Simulation summary

formula & case & method & remark & E_ads of the molecule (negative = bound) [eV] \\
\hline
a-SiO₂ with a surface OH coverage of 4.1 per nm² & MoO2Cl2 adsorbed on a full inhibitor layer of butylphosphonic acid (bound by BuPO3H2 + OH* → PC4H10O3* + H2O; 3.4 per nm²), A = 1.45 nm² per cell & rev-vdW-DF2//r2SCAN+rVV10 & not checked against measurements; includes a rearrangement of the surface; one patch of a glass that a learned potential made; the slab has a lower form & -0.66 \\